Simulation summary

Compound & Symmetry & Theory & Mass per unit volume [g/cm^3] & Formation energy ΔEcp relative to the most competing phases [meV per atom] & Density of states at the Fermi level [per eV per atom] \\
\hline
SrAgSi & P63/mmc & r2SCAN & 4.91 & 96 & 0.87 \\